Task: estimate the DFT (r2SCAN) result for off-center Ta on Co's site in CoSi2 (Fm-3m) (remark: not checked against measurements).
Answer: formation energy above that of the most favorable Ta site, at the Co-rich extreme where the formation energy of a native defect falls to zero 2.05 eV, formation energy above that of the most favorable Ta site, at the Si-rich extreme where the formation energy of a native defect falls to zero 1.11 eV and defect formation energy relative to the lowest-energy Ta site, with chemical potentials halfway between their extremes 1.58 eV